According to r2SCAN+rVV10 shifted to the HSE06 gap, Fr2AgAlI6 (space group Fm-3m) has a refractive index at long wavelengths of 2.25, an electronic permittivity of 5.06, a refractive index at 589 nm of 2.28, an onset of direct absorption at 1 per μm of 1.25 eV, a calculated onset above band gap of 0.44 eV and an onset of direct absorption at 10 per μm of 4.12 eV. At the r2SCAN+rVV10 level, Ba3Au2As4 (space group C2/m) shows a formation energy of -1.00 eV per atom.